Computed values

[r²SCAN+SOC] tetragonal Ag8Pt (space group #139): D(E) averaged from about 0.2 eV below to about 0.2 eV above E_F = 0.248 states/eV per atom
[DFT-PBEsol] orthorhombic As4LaY3 (space group #65): D(E) averaged from about 0.4 eV below to about 0.4 eV above E_F = 0.138 states/eV per atom
[DFT-PBEsol] orthorhombic Cu2La3Sn2 (space group #71): formation enthalpy = -0.5 eV per atom
[DFT (r2SCAN)] La2Pt2In (space group P4/mbm), (100) surface, 3.9 Å film: mean distance to the closest neighbouring atom = 2.719 Å, film thickness t from the outermost nuclear positions = 3.424 Å, shortest interatomic distance = 2.604 Å
[DFT (LDA)] Ti4BiN2S (space group P-6m2): D(E) averaged from about 0.4 eV below to about 0.4 eV above E_F = 0.529 states/eV per atom
[rVV10] Ti2MnTe6 (space group P-3m1), neutral Te vacancy (site 1 of 3), 36-atom cell: D(E) averaged from about 0.4 eV below to about 0.4 eV above E_F = 0.593 states/eV per atom, spin polarization near E_F = -1.53 %, total magnetization of the cell = 13.75 μ_B, largest single-site spin moment (m_max) = 3.559 μ_B
[r²SCAN+D3(BJ)-ATM] trigonal ordered Hf0.8Ti0.2S2 (space group #164), Sb(Ti) center, site fraction 1/4: energy of substitution = 3.7 eV
[hybrid DFT (HSE06)] tetragonal Ge2W (space group #139), Ag(Ge) center, site fraction 1/18: D(E) averaged from about 0.4 eV below to about 0.4 eV above E_F = 0.269 states/eV per atom
[HISS] trigonal AgSe2Y (space group #164): theoretical energy band gap = 2.4 eV
[mTASK] tetragonal AuGaZn4 (space group #123), (110) facet, film 4.8 angstroms in thickness (remark: doubtful): vacuum work function = 4.1 eV
[DFT-PBEsol] RbH4VO2F4 (space group C2/c), neutral F vacancy (site 1 of 2), 24-atom cell: total magnetization of the cell = 5 μ_B, largest single-site spin moment (m_max) = 2.011 μ_B
[DFT-PBEsol] W2TiVO8 (space group P2/m), neutral O vacancy (next to 2 Ti and 1 W), 24-atom cell, from the pure elements (remark: not the ground state; doubtful): formation energy E_f = 6.1 eV
[DFT (r2SCAN)] orthorhombic AlGeMn (space group #62), Mn(Ge)[0] center, simulation box of 24 atoms (remark: doubtful: the moment doesn't fit the electron count, so bands are partly filled on this k-mesh): theoretical HOMO-LUMO energy gap ΔE_HL = 0.000 eV
[HSE06@PBE] orthorhombic CaO2Zn (space group #59): theoretical energy band gap = 4.3 eV
[DFT (r2SCAN)] tetragonal RuTa5W4 (space group #123), (110) facet, film 9.0 angstroms in thickness: D(E) averaged from about 0.2 eV below to about 0.2 eV above E_F = 0.766 states/eV per atom
[MS1] orthorhombic V13W3 (space group #38), Mo(W) center (next to 12 V and 2 W), site fraction 1/6: D(E) averaged from about 0.4 eV below to about 0.4 eV above E_F = 1.399 states/eV per atom